Simulation summary

| compound | symmetry | case | functional | remark | result |
|---|---|---|---|---|---|
| silicon dioxide (SiO2) | #9 | (001)-plane biaxial strain: -0.75% | PBEsol | doubtful | hole effective mass m_h* harmonically averaged over directions 2.543 m₀ |
| Mg4Zn3CdSe8 | C2 | +4.5% uniaxial strain along [001], other dimensions held | r²SCAN | - | hole effective mass m_h* harmonically averaged over directions 0.461 m₀; elastic strain energy 12.90 meV/atom; uniaxial stress (tension positive) 3.650 GPa |